Computed values

compound; system; method; remark; ²⁷Al Fermi contact coupling A_iso [MHz]; ²⁷Al dipolar hyperfine coupling b (A_∥ = a_iso + 2b) [MHz]
wurtzite aluminium nitride; substitutional Li impurity at the Al site, charge +1, spin 3/2, about C3v symmetry, nucleus: Al with 4 N at 1.87 to 1.91 Å, 3.14 Å from the atom with the most spin, mean of 3 alike; DD-PBE0 on HSE06 geometries; the isotropic part lacks core polarization; -2.24; 0.34